Simulation summary

r2SCAN+rVV10 run on methyl-terminated OSG (SiCOH) with Me/Si = 1.0 (Si22C22O33H66 cell), reaction Si-CH3 + NH3 → Si-NH2 + CH4 of one molecule with one Si-CH3 bond, product of attack on Si bonded to 3 O and 1 C, at one 1.84 Å bond chosen for a low-energy TS, the leaving C linked to 3 H and 1 Si with angles of 111°, 111° and 112° to that bond (remark: the glass is a bond-switching model) finished: Bader charge of the attacked Si = 3.22 e, Bader charge of the molecule's N = -1.64 e